Computed values

Formula; Case; Method; Remark; Result
fcc Rh(111)/Rh(111) interface with 7.1 × 10¹⁴ F atoms/cm² between the two sides; written bottom/top, close-packed rows ∥, the two leads aligned with each other; DFT-r2SCAN; "this method missed its lab check; an idealized interface"; work of separation (at the weakest cut) 2.29 J/m²
bcc Mo(110)/Mo(110) interface with 7.1 × 10¹⁴ C atoms/cm² between the two sides; listed in order from bottom to top, close-packed rows aligned in plane; DFT-r2SCAN; "this method missed its lab check; an idealized interface"; work of separation (at the weakest cut) 5.27 J/m²
Σ3 [1-10] (77-8)_1/(-1-14)_2 asymmetric tilt boundary in a bcc W bicrystal; -; RPBE; not checked against measurements; work of separation 5.79 J/m²
the Σ33 (554)[1-10] symmetric tilt grain boundary in fcc Al; -; DFT-r2SCAN; not checked against measurements; work of separation 1.49 J/m²
Σ73 (981)[-111] symmetric tilt grain boundary in fcc Cu; -; RPBE; "not checked against measurements; a lower structure may exist; the work of separation may be too high; may not be converged; may depend on the cell's size"; work of separation 2.29 J/m²